First-principles data

PBE predicts that ordered In0.5Al0.5As0.25Sb0.75 (space group Imm2, orthorhombic) has a N(E) within ~0.2 eV of EF of 0.490 states/eV per atom.

PBE predicts that AlGaIn4Sb6 (space group P3m1, trigonal) has an E_f of -0.11 eV atom⁻¹.

r²SCAN+D3(BJ) gives CuSnO2 (space group P4mm, tetragonal) (using the SnCdO2 cell parameters) an average distance from each atom to its closest neighbor of 2.036 Å and an average Cu-site bond length (4 nearest neighbors) of 1.967 Å.

r2SCAN predicts that cubic ZnTe ((001) biaxial strain, ε = +3.6%) has a harmonic mean of the directional hole effective masses of 0.221 m0, a ΔE vs. the undeformed cell of 14.57 meV per atom and a mean biaxial stress (tension positive) of 2.209 GPa. As measured, unstrained ZnTe (zincblende, F-43m) has a hole mass of 0.65 m_e (300 K).

MACE-MPA-0 (machine-learned potential) predicts that Cd6S2Se3Te (space group P31m, trigonal) has an elastic tensor component C44 of 12.16 GPa.

HSE06@PBE gives Mg2BaP2 (space group P-3m1, trigonal) ((0001) biaxial strain, ε = +0.75%) a calculated lowest direct band-gap energy E_dir of 2.558 eV.

PET-MAD-S 1.6 (machine-learned potential) gives GeSi9 (space group Cm) (+1% uniaxial strain along [010]) an atomic volume of 20.5 Å^3/atom.

PET-OMat-S (machine-learned potential) gives ordered Ta0.5Nb0.5Ru (space group P4mm, tetragonal) a bulk elastic modulus of 219 GPa.

PET-OMat-S (machine-learned potential) gives a 2D sheet of ordered Zr0.5Ti0.5Se1.5Te0.5 an E_f of -1.10 eV atom⁻¹.

PET-OMAD-S (machine-learned potential) gives W3MoO12 (space group P4) (-2% biaxial strain in the (001) plane) a lowest zone-center optical phonon frequency (negative if imaginary) of -45.27 cm-1.

LDA predicts that rock-salt CdSe (remark: doubtful) has a N(E) within ~0.2 eV of EF of 0.223 states/eV per atom.

SCAN predicts that ordered Ga0.5Al0.5N (space group P4/mmm, tetragonal) ((001) biaxial strain, ε = -1.6%) has a ΔE vs. the undeformed cell of 7.443 meV per atom and a mean biaxial stress (tension positive) of -8.707 GPa.

GW (G₀W₀@PBE) predicts that GaInO3 (space group R-3, rhombohedral) (P = 16 GPa) has a calculated band gap of 3.83 eV. When GaInO3 (β-Ga2O3 type, C2/m) at ambient pressure is measured, the band gap is 3.3 eV (approximate).

PBE gives ordered PbZnSe0.5S0.5Te (space group P3m1, trigonal) a lowest zone-center optical phonon frequency (negative if imaginary) of -50.32 cm-1.

PBEsol gives Ga5InN3Sb3 (space group Cm, monoclinic) a D_calc of 6.161 g/cm^3, an average distance from each atom to its closest neighbor of 2.145 Å, a unit cell dimension a of 18.97 Å, a b lattice parameter of 3.233 Å, a lattice constant c of 7.776 Å and a conventional-cell β of 100.1 deg.

PET-OMAD-S (machine-learned potential) predicts that ordered K0.5Li0.5CuTe (space group P-3m1, trigonal) has an elastic tensor component C11 of 82.62 GPa, an elastic tensor component C12 of 30.52 GPa, an elastic tensor component C13 of 14.20 GPa, an elastic tensor component C33 of 48.09 GPa and an elastic tensor component C44 of 6.99 GPa.